First-principles data

Formula  Space group  Theory  Result
Cu3Al3SeS5  P31m  DFT-PBEsol  lattice constant a 6.492 Å; lattice constant c 6.159 Å; density 3.773 g/cm³; mean distance to the nearest neighbour 2.231 Å
orthorhombic Mg4Al  Immm  SevenNet-l3i5 (machine-learned potential)  energy of formation 0.01 eV per atom
Nb6PdGa  Pm-3  PET-OMat-S (machine-learned potential)  longitudinal speed of sound in a polycrystal 5.053 km/s; transverse speed of sound in a polycrystal 2.399 km/s; elastic Debye temperature 309.1 K
trigonal HfSn2S5Se  P3m1  rVV10  mean electron mass 0.48 electron masses